We ran r2SCAN meta-GGA on Fe2AlSi3 in P21/c and found that its ΔH_f is -0.19 eV atom⁻¹.